DFT results

SrMg5Sb4 in P-3m1 by DFT-HSE06 -> theoretical energy gap 0.87 eV
BaErFe4O7 in No. 5 by r²SCAN+U -> 2p orbital population per O atom (occupied states) 5.2, O 2p-band center vs. VBM (occupied states) -4.09 eV